Simulation summary

DFT-r2SCAN gives orthorhombic RbCuTiSe2S in Cmcm an interband ε2 (0.5 eV) of 5.6, an interband ε2 (0.75 eV) of 5.6, an interband ε2 (1 eV) of 7.9, an interband ε2 (1.25 eV) of 8.9, an interband ε2 (1.5 eV) of 9.3 and an interband ε2 (2 eV) of 8.1.
DFT-r2SCAN predicts that tetragonal Ba2NiPt3Sn4 in P-4m2 has a field gradient Vzz (Ba) of 2.77 ×10²¹ V/m², a field gradient's asymmetry (Ba) of 0.35, a quadrupole coupling size (Ba) of 15.8 MHz, a highest NQR line (Ba) of 8.05 MHz, a field gradient Vzz (Ni) of 0.41 ×10²¹ V/m² and a field gradient's asymmetry (Ni) of 0.00.
r2SCAN+rVV10 gives Sr8Bi5Sb in I-4 an electrons per atom (filled shells, Bi 6s) of 1.8, a band centre from the Fermi level (filled shells, Bi 6s) of -9.69 eV, an electrons per atom (filled shells, Bi 6p) of 4.7, a band centre from the Fermi level (filled shells, Bi 6p) of -1.04 eV, an electrons per atom (filled shells, Sb 5s) of 1.8 and a band centre from the Fermi level (filled shells, Sb 5s) of -8.04 eV.
DFT-r2SCAN gives Mg2RhAu in Fm-3m (remark: elastically unstable) an elastic constant (C11) of 63.6 GPa, an elastic constant (C12) of 138 GPa and an elastic constant (C44) of 74.7 GPa.